Simulation summary

HSE06 on r2SCAN+rVV10 geometries run on polar o-phase (Pca21) HfO₂ (101) film with 8 layers of metal ions and vacuum on both sides, polar axis c, at +1.5% biaxial strain, with 1 × (OH⁻ added on the positive face and H⁺ added on the negative face) per 37 Å² cell (remark: not checked against measurements; sensitive to the arrangement of H) finished: vacuum level at the polarization's positive face minus that at its negative face = 1.84 eV, change in ionisation energy from the bare film (from the bulk band edge, mean of both faces) = 0.09 eV